With DFT-r2SCAN, we obtain for BPRu₂Y in No. 63 an atomic volume of 15.0 A^3/atom.